* trigonal Ca2 Sr1 Te3 [P-3m1], I_{Te} defect (next to 3 Ca and 3 Sr), 1/12 substitution: optPBE-vdW (remark: doubtful: it includes the strain energy of another functional's geometry) substitution energy E_sub 0.65 eV
* trigonal In1 Sb1 [P3m1], Re_{In} defect, 1/18 substitution: MACE-MPA-0 (machine-learned potential) substitution energy E_sub 3.08 eV
* monoclinic Cd3 Hg2 Mg1 Te6 [C2], In_{Hg} defect (site 2 of 2), 1/6 substitution: PET-MAD-S 1.6 (machine-learned potential) substitution energy E_sub -0.54 eV
* monoclinic As4 Fe1 [C2/m], C_{As} defect (next to 3 As and 1 Fe), 1/24 substitution: rev-vdW-DF2 (remark: doubtful: it includes the strain energy of another functional's geometry) substitution energy E_sub 2.98 eV
* RuAgF6 [P-31c], Fe substituting for Ru, 1 in 6: GGA-PBEsol substitution energy E_sub -0.75 eV
* hexagonal LiO [P63/mmc], Ge_{O} defect, 1/16 substitution: SevenNet-l3i5+D3(BJ) (machine-learned potential) substitution energy E_sub -1.48 eV
* MgCd3S4 [P3m1], In substituting for Mg, 1 in 4: r²SCAN (remark: doubtful) substitution energy E_sub 2.85 eV
* MgSnPAs [I212121], Bi substituting for Sn, 1 in 8: r²SCAN substitution energy E_sub 1.35 eV
* monoclinic Cd2 Hg4 Se3 Te3 [Cm], Ga_{Hg} defect (next to 2 Se and 2 Te), 1/12 substitution: HSE (remark: doubtful) substitution energy E_sub 0.06 eV
* rhombohedral O1 Y3 [R-3c], Cl_{O} defect, 1/8 substitution: HSE (remark: doubtful: it includes the strain energy of another functional's geometry) substitution energy E_sub 2.98 eV
* Hf4AlGe7 [C2], Si substituting for Al, 1 in 4: GGA-PBEsol substitution energy E_sub 0.06 eV
* tetragonal Al5 Cu1 [P4/mmm], Zn_{Al} defect (site 1 of 3), 1/20 substitution: r²SCAN substitution energy E_sub 0.03 eV
* AuIn3SnSb [Pmm2], Ga substituting for Sn, 1 in 4: HSE substitution energy E_sub -0.22 eV
* triclinic Ga2 In1 Se2 Te1 [P1], P_{Se} defect (site 4 of 4), 1/12 substitution: PET-OMat-S+D3(BJ) (machine-learned potential) substitution energy E_sub 1.08 eV
* monoclinic S1 Te7 W4 [Cm], Cl_{Te} defect (site 2 of 7), 1/14 substitution: HSE (remark: doubtful: it includes the strain energy of another functional's geometry) substitution energy E_sub 0.66 eV
* orthorhombic Al1 Lu1 O3 [Imma], Si_{Al} defect, 1/8 substitution: MACE-MPA-0 (machine-learned potential) substitution energy E_sub 1.98 eV